With hybrid DFT (HSE06), we obtain for an O vacancy with 2 N in place of 2 O beside it near the interface of amorphous SiO2 on amorphous InGaZnO4 (distance from interface 1 into the amorphous InGaZnO4: 0.8 Å) (remark: one site in one model; a metastable level; involves a charge at which two N have bonded as N2 or its anion; includes a wider rearrangement of the stack; an unsure charge correction; its depth differs with its charge; this method missed its lab check) a (+2/+1) charge transition level above the VBM of amorphous InGaZnO4 of 1.14 eV.
Calculations on N_O near the a-Al2O3/a-InGaZnO4 interface (distance from interface 1 into the amorphous InGaZnO4: 2.5 Å) with hybrid DFT (HSE06) (remark: one site in one model; the glass itself may hold the carrier; includes a wider rearrangement of the stack; this method missed its lab check) yield a (+5/-1) charge transition level above the VBM of amorphous InGaZnO4 of 2.14 eV.